r2SCAN+rVV10 run on ScSe [P63/mmc], on the lattice of ScTe finished: stiffness matrix element C33 = 72.13 GPa, stiffness matrix element C44 = 30.33 GPa, ν (Hill average) = 0.154, speed of sound (longitudinal, polycrystalline) = 3.982 km/s, v_t (polycrystal) = 2.547 km/s, θ_D from elastic constants = 283.2 K
TASK run on F₆PdSr [R3̄, rhombohedral] (remark: doubtful) finished: CBM effective mass = 3.77 m0
PET-OMAD-S (machine-learned potential) run on Ag₄Bi₃SbZn₄ [I4mm, tetragonal] finished: heat of formation = 0.05 eV/atom
MACE-MPA-0 (machine-learned potential) run on Ag3Cd2SbO6 [C2/m] finished: bulk modulus B = 88 GPa
DFT (LDA) run on Co₃GeMn₂ [P3̄m1, trigonal] finished: average DOS within approximately ±0.2 eV of the Fermi level = 0.372 states/eV per atom, electron spin polarization in an energy window around E_F = 98.16 %, maximum local spin moment = 2.782 μ_B
DFT (LDA) run on Mo₃Se₄TaTe₄ [Pm, monoclinic] (remark: doubtful: it includes the strain energy of another functional's geometry) finished: heat of formation = -0.48 eV/atom
DFT-r2SCAN run on As₄BiLa₅ [I4/mmm, tetragonal], -1% uniaxial strain along [110] finished: cell volume per atom = 30.9 Å³/atom
DFT-r2SCAN run on Sc4GaC2Pb [P-6m2] finished: cell volume per atom = 18.0 Å³/atom